trigonal Hf₂SSe₂Te (P3m1, trigonal)
functional: rVV10
mean density of states in a window of roughly ±0.2 eV centred on EF: 0.230 states/eV per atom
Hill shear modulus: 21.34 GPa
Young's modulus (Voigt–Reuss–Hill average): 53.01 GPa
elastic stiffness coefficient c11: 101.3 GPa
elastic stiffness coefficient c12: 21.39 GPa
elastic stiffness coefficient c13: 12.28 GPa

orthorhombic AgCa (Cmcm, orthorhombic)
functional: PBEsol
mean density of states in a window of roughly ±0.2 eV centred on EF: 0.568 states/eV per atom
Fermi velocity averaged over the Fermi surface: 5.244 10⁵ m/s
direction-averaged ωp: 4.938 eV
direction-averaged resistivity scaling figure of merit (ρ0λ): 13.39 10⁻¹⁶ Ω m²

hexagonal GeN₂PTi₄ (P6̄m2, hexagonal)
functional: HISS
mean density of states in a window of roughly ±0.2 eV centred on EF: 0.307 states/eV per atom

VTiSi (P4/nmm)
functional: SCAN
mean density of states in a window of roughly ±0.2 eV centred on EF: 0.724 states/eV per atom

tetragonal InMg₂SnSr (I4mm, tetragonal), +3.6% shear deformation between [110] and [001]
functional: HSE06
mean density of states in a window of roughly ±0.2 eV centred on EF: 0.221 states/eV per atom
E(ε) − E(0): 3.906 meV atom⁻¹
shearing stress: 1.228 GPa

PtZnAg2 (P4mm), on the lattice of PtAuAg2
functional: PBEsol
mean density of states in a window of roughly ±0.2 eV centred on EF: 0.290 states/eV per atom
Fermi velocity averaged over the Fermi surface: 10.19 10⁵ m/s
direction-averaged ωp: 7.230 eV
free-carrier plasma energy in the ab plane: 7.232 eV
c-axis Drude plasma frequency: 7.228 eV
direction-averaged resistivity scaling figure of merit (ρ0λ): 10.05 10⁻¹⁶ Ω m²

trigonal CHfN₃Zr₃ (P3m1, trigonal)
functional: r2SCAN-L
mean density of states in a window of roughly ±0.2 eV centred on EF: 0.269 states/eV per atom

cubic NScZr₃ (Pm3̄m, cubic)
functional: r2SCAN+rVV10
mean density of states in a window of roughly ±0.2 eV centred on EF: 0.887 states/eV per atom

hexagonal Co₅W (P6̄2m, hexagonal)
functional: HSE06
remark: doubtful: the cell isn't fully relaxed
mean density of states in a window of roughly ±0.2 eV centred on EF: 0.402 states/eV per atom
spin polarisation in the vicinity of the Fermi level: -12.59 %
largest on-site spin moment: 2.052 μ_B

cubic MgOY₃ (Pm3̄m, cubic)
functional: LAK
mean density of states in a window of roughly ±0.2 eV centred on EF: 0.454 states/eV per atom

tetragonal CaLa₂PtSr (P4/mmm, tetragonal)
functional: r²SCAN
mean density of states in a window of roughly ±0.2 eV centred on EF: 1.052 states/eV per atom
direction-averaged ωp: 2.913 eV
free-carrier plasma energy in the ab plane: 3.086 eV
c-axis Drude plasma frequency: 2.533 eV
direction-averaged resistivity scaling figure of merit (ρ0λ): 21.82 10⁻¹⁶ Ω m²
ρλ figure of merit for basal-plane transport: 20.68 10⁻¹⁶ Ω m²

half-Heusler BiCuMg, under 3 GPa pressure
functional: HISS
mean density of states in a window of roughly ±0.2 eV centred on EF: 0.111 states/eV per atom

NbCoMo4 (Cmm2)
functional: HSE06
remark: doubtful: a missing or small moment may come from starting with too little spin, or none
mean density of states in a window of roughly ±0.2 eV centred on EF: 0.511 states/eV per atom

monoclinic Ba₂In₃Mg (Cm, monoclinic), under biaxial strain of -1.5% in the (001) plane
functional: r²SCAN
mean density of states in a window of roughly ±0.2 eV centred on EF: 0.477 states/eV per atom
E(ε) − E(0): 3.362 meV atom⁻¹
direction-averaged in-plane stress σip (positive for tension): -1.136 GPa

cubic CMg₂Sc₆ (Fm3̄m, cubic)
functional: LAK
mean density of states in a window of roughly ±0.2 eV centred on EF: 0.838 states/eV per atom

FeGa2Si (P63/mmc), on the lattice of FeAl2Si
functional: LDA
mean density of states in a window of roughly ±0.2 eV centred on EF: 0.386 states/eV per atom

tetragonal CoSi₂ (I4/mcm, tetragonal), under 3 GPa pressure
functional: PBEsol
mean density of states in a window of roughly ±0.2 eV centred on EF: 0.337 states/eV per atom

hexagonal RhRu₂ (P6̄m2, hexagonal)
functional: LDA
mean density of states in a window of roughly ±0.2 eV centred on EF: 0.953 states/eV per atom

rhombohedral AsCuSnTe (R3m, rhombohedral)
functional: LDA
mean density of states in a window of roughly ±0.2 eV centred on EF: 0.200 states/eV per atom
Fermi velocity averaged over the Fermi surface: 4.964 10⁵ m/s

tetragonal MnO (P4₂/mmc, tetragonal)
functional: PBEsol+SOC
remark: not the ground state
mean density of states in a window of roughly ±0.2 eV centred on EF: 0.588 states/eV per atom
largest on-site spin moment: 3.091 μ_B
largest single-atom μ_orb (magnitude): 0.019 μ_B
lab value: MnO (Fm-3m): ordered moment 4.8 μB (for Mn)

tetragonal RuTaVW (P4mm, tetragonal), -4.5% strain applied along the [110] axis
functional: WC
mean density of states in a window of roughly ±0.2 eV centred on EF: 0.514 states/eV per atom
Fermi velocity averaged over the Fermi surface: 3.348 10⁵ m/s

beta1-Cu3Al (Fm-3m), +1.5% uniaxial strain along [111], other dimensions held
functional: HSE06
mean density of states in a window of roughly ±0.2 eV centred on EF: 0.223 states/eV per atom
Fermi velocity averaged over the Fermi surface: 14.26 10⁵ m/s
E(ε) − E(0): 1.799 meV atom⁻¹
applied uniaxial stress (σ > 0 for tension): 3.357 GPa

orthorhombic C₅MoW₄ (Amm2, orthorhombic)
functional: r2SCAN+SOC
mean density of states in a window of roughly ±0.2 eV centred on EF: 0.147 states/eV per atom

trigonal NbSSe₃W (P3m1, trigonal), under biaxial strain of +1.6% in the (0001) plane
functional: GFN1-xTB (tight binding)
remark: doubtful: it relaxed to a cell whose proportions differ from the given one's by over 8%
mean density of states in a window of roughly ±0.2 eV centred on EF: 0.823 states/eV per atom
E(ε) − E(0): 4.626 meV atom⁻¹
direction-averaged in-plane stress σip (positive for tension): 2.490 GPa